First-principles data

Q: What does HSE give for Y₂Sc₂InN₅ (Immm)?
A: The energy of formation is -1.5 eV/atom.

Q: What does SevenNet-0 (machine-learned potential) give for Ga3AsS2 (Immm) (remark: doubtful: it relaxed to a cell whose proportions differ from the given one's by over 8%)?
A: The energy of formation is -0.3 eV/atom.

Q: What does PET-MAD-S 1.6 (machine-learned potential) give for LaYAuZn (F4̄3m)?
A: The energy of formation is -0.6 eV/atom.

Q: What does HSE give for Mg₄SnTe₅ (Immm)?
A: The energy of formation is -0.8 eV/atom.

Task: estimate the r²SCAN result for CuPdIn (C2/m).
Answer: energy of formation -0.3 eV/atom

Q: What does PET-OMat-S (machine-learned potential) give for Ga2PAs (R-3m)?
A: The energy of formation is -0.2 eV/atom.

Task: estimate the r²SCAN result for KCuInGaTe₄ (I4̄).
Answer: energy of formation -0.5 eV/atom

Q: What does r²SCAN give for BePbPAs (I2₁2₁2₁)?
A: The energy of formation is -0.1 eV/atom.

Q: What does r2SCAN+D3(BJ) give for InGa₅AlAs₇ (R3m) (remark: doubtful: it includes the strain energy of another functional's geometry)?
A: The energy of formation is -0.4 eV/atom.

Q: What does PET-OMat-S (machine-learned potential) give for ZnNiP (I4/mmm)?
A: The energy of formation is -0.3 eV/atom.

Q: What does HSE give for Pt₅CdP (P4/mmm) (remark: doubtful: it includes the strain energy of another functional's geometry)?
A: The energy of formation is -0.5 eV/atom.

Task: estimate the vdW-DF2 result for InB₂N₂P (I4̄m2).
Answer: energy of formation 0.1 eV/atom